transition-state theory on r2SCAN+rVV10 gives WOCl4 adsorbed on a full inhibitor layer of (dimethylamino)trimethylsilane (bound by SiMe3(NMe2) → SiC5H14N* + ½ H2; 2.0 per nm²) on pristine W(110) (1.48 nm² cell, gas at 10 Pa) (remark: not checked against measurements; with estimated vibrations) a log10(equilibrium coverage) of the molecularly adsorbed species at 400 °C, as a fraction of sites and with reactions neglected of 0.0.
transition-state theory on r2SCAN+rVV10 gives the reaction Hf(NMe2)4 → Hf(NMe2)3* + NMe2* (Hf(NMe2)4 = tetrakis(dimethylamido)hafnium) at a full inhibitor layer of butyltrihydroxysilane (bound by Si(nBu)(OH)3 → SiC4H11O3* + ½ H2; 5.1 per nm²) on pristine Ru(0001) (1.57 nm² cell, gas at 10 Pa) (remark: not checked against measurements; a surface atom is drawn up, over an unknown barrier; from a constrained structure, not a true saddle; includes a rearrangement of the surface; the final products' energy is unknown; the inhibitors move aside, over an unknown barrier; with estimated vibrations) a log10 of the net rate per site in s⁻¹ at 150 °C, ignoring competing reactions of -76.5, a log10 of the net rate per site in s⁻¹ at 250 °C, ignoring competing reactions of -63.2 and a log10 of the net rate per site in s⁻¹ at 350 °C, ignoring competing reactions of -54.1.
transition-state theory on ωB97M-V//r2SCAN+rVV10 gives the reaction O-H* + Al(iBu)3 → O-Al(iBu)2* + isobutane (Al(iBu)3 = triisobutylaluminium) at a full inhibitor layer of (dimethylamino)trimethylsilane (bound by SiMe3(NMe2) + H* → SiC3H9* + C2H7N; 2.8 per nm²), less one molecule per cell, on non-crystalline SiO₂ with 4.1 surface OH groups per square nanometer (1.45 nm² cell, gas at 10 Pa) (remark: not checked against measurements; one patch of a glass that a learned potential made; the slab has a lower form; with estimated vibrations) an Arrhenius activation energy E_a with the adsorbed state as initial state, T = 250 °C of 0.76 eV, a log10 k_fwd (k_fwd in s⁻¹, adsorbed reactant) at 250 °C of 5.7, a decadic logarithm of the reverse reaction rate constant, k in s⁻¹, at 250 °C of -12.2, a −k_B d ln k_des/d(1/T) of the gaseous product at 250 °C of 0.38 eV, a 250 °C desorption rate constant of the gaseous product, as log10(k/s⁻¹) of 11.6 and a log10 of the probability of reaction per gas-surface collision at 250 °C of -3.8.
HSE06-D3(BJ)//r2SCAN+rVV10 gives MoO2Cl2 adsorbed on OH/H-terminated Si₀.₅Ge₀.₅(100) (Si-OH and Ge-H on every dimer, alternating from side to side along the row) (1.22 nm² cell) (remark: not checked against measurements; a lower, reacted state exists; one random arrangement of the alloy) an energy of molecular adsorption, with negative values meaning bound of -1.06 eV.
transition-state theory on rev-vdW-DF2//r2SCAN+rVV10 predicts that the reaction O-H* + MoCl5 → O-MoCl4* + HCl at a full inhibitor layer of bis(dimethylamino)dimethylsilane (bound by SiMe2(NMe2)2 + H* → SiC4H12N* + C2H7N; 2.0 per nm²) on β-Si₃N₄(0001) slab carrying 6.0 OH and 6.0 NH surface groups per nm² (1.50 nm² cell, gas at 10 Pa) (remark: not checked against measurements; the slab has a lower form; with estimated vibrations) has an Arrhenius activation energy E_a with the adsorbed state as initial state, T = 400 °C of 2.38 eV, a log10 k_fwd (k_fwd in s⁻¹, adsorbed reactant) at 400 °C of -5.6 and a log10 of the probability of reaction per gas-surface collision at 400 °C of -18.7.
r2SCAN+rVV10 predicts that the reaction Hf(NMe2)4 → HfC8H24N4(H)* (in which the surface's O-H bond parts, with what it took from the surface in brackets; Hf(NMe2)4 = tetrakis(dimethylamido)hafnium) at a full inhibitor layer of benzoic acid (bound by PhCOOH + OH* → C7H5O2* + H2O; 5.0 per nm²) on non-crystalline HfO₂ with 6.7 surface OH groups per square nanometer (1.19 nm² cell) (remark: not checked against measurements; a surface atom is drawn up, over an unknown barrier; from a constrained structure, not a true saddle; one patch of a glass that a learned potential made) has an E_TS relative to the separated reactants of 3.17 eV and a reaction barrier from the adsorbed state of 3.91 eV.
transition-state theory on r2SCAN+rVV10 gives the reaction O-[C6H12BO2]* + MoO2Cl2 → O-MoOCl2(O[C6H12BO2])* at a full inhibitor layer of pinacolborane (bound by HBpin + H* → BC6H12O2* + H2; 2.7 per nm²), less one molecule per cell, on amorphous Al2O3 with 7.2 OH per nm² (1.11 nm² cell, gas at 10 Pa) (remark: not checked against measurements; one patch of a glass that a learned potential made; the slab has a lower form; with estimated vibrations) a log10(A / s⁻¹) for the reaction from the adsorbed state at 400 °C of 13.2 and a log10 k_fwd (k_fwd in s⁻¹, adsorbed reactant) at 400 °C of -2.3.
r2SCAN+rVV10 gives the reaction N-H* + MoCl5 → N-MoCl4* + HCl on (2×1)-reconstructed Si(100) with each dimer capped by one NH₂ and one H (NH₂ groups all on the same side of the row) (1.18 nm² cell) (remark: this method missed its lab check on barriers; a higher saddle may lie on the way; the saddle covers only part of the step; the saddle may be that of another motion) an E_TS relative to the separated reactants of -1.23 eV.